r²SCAN+rVV10 predicts that NbIBrCl3 (P21) has a volume of 32 Å³/atom.
PBEsol predicts that HfAl2B6 (P6/mmm) (wavelength: 555, thickness: 10) has a least plasma energy over polarisations of 5.47 eV, a ratio of the second-greatest to the greatest of the three principal plasma energies of 1, a reflectance at 555 nm of 46 %, a plasmonic quality −ε1/ε2 at 555 nm of 0.16, a lightness L* of 73 and a redness a* of 11.
r2SCAN predicts that YIrSe3 (Cmcm) has a formation energy of -1.2 eV/atom.
r2SCAN gives BaGe2 (P6/mmm) a formation energy of -0.5 eV/atom.
r2SCAN predicts that AlZrF7 (Cmme) has a bulk modulus of 91 GPa.
r2SCAN gives CsIClF (P21/m) a density of 3.40 g/cm³ and an energy above competing phases of 27 meV/atom.
r²SCAN+D4, averaged at 300 K predicts that HfSe2S (P21/m) has a mean hole mass of 1.08 mₑ.
r2SCAN gives In3OBr (R3m) (gap: own, wavelength: 589, thickness: 500) a theoretical height of the onset of absorption above the band gap of 0.03 eV, a theoretical Kane energy of the transition across the least direct gap of 0.61 eV, a spread of the onset of absorption between polarisations of 0.38 eV, an absorption coefficient at 589 nm of 18.50 per μm and a limiting solar efficiency of a film 500 nm thick of 31.8 %.